r2SCAN predicts that V₅Ni₄P₄ (vanadium nickel phosphide) in I4/m, No. 87 has a bare conduction-electron plasma energy E_p of 2.34 eV, a lowest bulk plasmon energy of 22.01 eV, an absorptance averaged over the solar spectrum in the opaque limit of 43 %, a luminous transmittance T_lum for a 10 nm thin film of 24 %, a spectral width of the indefinite-permittivity range of 0.00 eV and a mean imaginary dielectric constant ε₂ due to interband transitions at wavelengths of 800 to 2500 nm of 44.
r²SCAN+rVV10 gives La₂PtS (lanthanum platinum sulfide) in R3̄m, No. 166 a bare conduction-electron plasma energy E_p of 2.60 eV, a minimum unscreened ħω_p over polarizations of 1.88 eV, a lowest bulk plasmon energy of 11.49 eV, an absorptance averaged over the solar spectrum in the opaque limit of 59 %, a luminous transmittance T_lum for a 10 nm thin film of 74 % and a spectral width of the indefinite-permittivity range of 0.00 eV.